DFT results

At the r²SCAN+D3(BJ) level, HfZr2Se6 (P-31c) (-1% biaxial strain in the (0001) plane) shows a hole mass (harmonic mean over directions) of 0.266 m_e, an energy relative to the unstrained cell of 2.382 meV/atom and a mean in-plane stress, positive in tension of -1.472 GPa.
According to r²SCAN, CoNi3Pd4 (#160) has a volume of 13.1 Å³/atom.
According to DFT-LDA, FeCo3N (#221) (+2.4% uniaxial strain parallel to [110]) has a magnetic moment of 1.41 μB/atom.
At the HSE level, AgHf2N3 (P-3m1) shows a formation energy of -1.24 eV/atom.
At the r²SCAN level, Mg2GaSbN4 (#26) shows a volume of 12.9 Å³/atom.
According to vdW-DF2, Rh2CoPb (#139) has a volume of 17.2 Å³/atom.
According to DFT-LDA, SiSb (R3m) has an elastic constant C33 of 27.76 GPa, an elastic constant C44 of 15.79 GPa and a Poisson's ratio (Hill average) of 0.222.
According to r²SCAN, Ba2In2O5 (#46) (+2% uniaxial strain parallel to [010]) (remark: doubtful) has a hole mass (harmonic mean over directions) of 0.761 m_e.
According to HSE, Sc3P2Bi (#194) (-1.5% uniaxial strain parallel to [0001]) (remark: doubtful: the average over energy may be far from the value at the Fermi level itself, and can even change the other way) has a density of states within about 0.4 eV of the Fermi level of 0.281 states/eV per atom.
At the HSE level, Al4P3Bi (I-42m) (remark: doubtful) shows a hole mass (harmonic mean over directions) of 0.293 m_e.
According to PBEsol+DMFT, CuAsO4 (#12) has a calculated band gap of 0.95 eV.
At the SevenNet-0 (machine-learned potential) level, SrCaZr2O6 (#123) shows a volume of 14.6 Å³/atom.
According to GGA-PBEsol, AgCu4NiSn2 (#25) (-1% uniaxial strain parallel to [010]) has a density of states within about 0.2 eV of the Fermi level of 0.347 states/eV per atom, an energy relative to the unstrained cell of 0.509 meV/atom and a uniaxial stress, positive in tension of -1.191 GPa.
According to GGA-PBEsol, SnCdZnSe3 (Imm2) has a hole mass (harmonic mean over directions) of 0.782 m_e.
At the GGA-PBEsol level, YScInN3 (#44) (+1.5% uniaxial strain parallel to [001]) shows a lattice constant a of 3.305 Å, a lattice constant b of 4.669 Å, a lattice constant c of 9.970 Å, a density of 6.275 g/cm³, a mean distance to the nearest neighbour of 2.293 Å and a shortest distance from Sc to its first shell of neighbours of 2.252 Å.
According to r²SCAN+D3(BJ), LiSbO2 (#129) has an onset of strong absorption (10 per μm) of 1.532 eV, a reflectance at 589 nm of 21.20 %, a refractive index at 589 nm of 2.510, an extinction coefficient at 589 nm of 0.649, a refractive index at 193 nm of 1.632 and an extinction coefficient at 193 nm of 1.127.